Formula  Symmetry  Case  Functional  Surface energy γ [J/m^2]
tetragonal nickel antimonide Ni8Sb (001)  I4/mmm, #139  film 3.6 angstroms in thickness  DFT (r2SCAN)  1.98